Simulation summary

Calculations on GdRuB₂ (Pnma) with r²SCAN yield a volume dependence of the magnetic moment, ∂ln m/∂ln V of 0.30 and a hydrostatic bulk modulus of 182 GPa.

Calculations on Ta₆MnIn (Pm3̄) with r²SCAN yield a volume dependence of the magnetic moment, ∂ln m/∂ln V of 1.61 and a hydrostatic bulk modulus of 178 GPa.

Calculations on La₁₂Fe₆Sn (Im3̄) with r²SCAN yield a volume dependence of the magnetic moment, ∂ln m/∂ln V of 0.81 and a hydrostatic bulk modulus of 36.9 GPa.

Calculations on Ti₅Co₆Ni (Immm) with r²SCAN yield a volume dependence of the magnetic moment, ∂ln m/∂ln V of 2.15 and a hydrostatic bulk modulus of 162 GPa.

With r²SCAN, we obtain for FeBi₂ (I4/mcm) a volume dependence of the magnetic moment, ∂ln m/∂ln V of 0.54 and a hydrostatic bulk modulus of 64.1 GPa.

Calculations on Ni₃Pt₃Ga₂ (Pmmm) with r²SCAN yield a volume dependence of the magnetic moment, ∂ln m/∂ln V of 1.20 and a hydrostatic bulk modulus of 215 GPa.

Calculations on NbVInC (P-3m1) with r²SCAN yield a volume dependence of the magnetic moment, ∂ln m/∂ln V of 13.5 and a hydrostatic bulk modulus of 158 GPa.

With r²SCAN, we obtain for Y₄PtIn₃ (P4/mmm) a volume dependence of the magnetic moment, ∂ln m/∂ln V of 1.73 and a hydrostatic bulk modulus of 69.8 GPa.